Calculated properties

compound  symmetry  system  functional  result
Sc5Se3  Pnma  (021) surface  r²SCAN  surface energy σ 0.79 J/m^2
Hg₁₁Cd₁₂CoO₂₄  C2/m, #12  -  r²SCAN  volumetric mass density 8.50 g/cm^3; formation energy ΔEcp relative to the most competing phases 33 meV per atom; cohesive energy per atom 2.75 eV/atom
K2CoO2  P21/c  -  r2SCAN+U  heat of formation -1.36 eV/atom
Ba2PtGa  Amm2  -  r2SCAN+rVV10  shear elastic modulus 10 GPa; tensile modulus 26 GPa
Au₂InGaO₄  P3̄m1, #164  -  r²SCAN  heat of formation -1.20 eV/atom
La₃BiO₂  I4/mmm, #139  -  r²SCAN  net spin moment 0.00 Bohr magnetons per atom
NaPt₂Se₃  P6₃mc, #186  -  the study of doping limits (r2SCAN+rVV10, against HSE06's band edges)  EC − EF at the n-type doping limit 0.06 eV; p-type Fermi level limit above Ev 0.43 eV
MnFeAl₄  P4/mmm, #123  nonmagnetic calculation  r²SCAN  volumetric mass density 4.77 g/cm^3; cohesive energy per atom 3.87 eV/atom; Fermi-level density of states 1.206 per eV per atom
B2 ScMg  Pm-3m  -  r²SCAN  calculated energy band gap 0.00 eV
Pb₂PtO₆  P4₂/mnm, #136  -  r²SCAN  average volume per atom 13.0 Å^3/atom
Ho₂Te₅  Cmcm, #63  -  r2SCAN+D4  elongation of the Wulff polyhedron 1.01; equilibrium morphology flatness 2.75; largest {hkl} Wulff area fraction 57 %; area-averaged γ of the equilibrium crystal shape (ECS) 0.29 J/m^2; nanoparticle formation energy (size 5 nm) -1.095 eV/atom; equilibrium crystal shape (ECS) sphericity Ψ 0.77
PdAuO₂(101̄)  C2/m, #12  -  r²SCAN  surface energy σ 0.48 J/m^2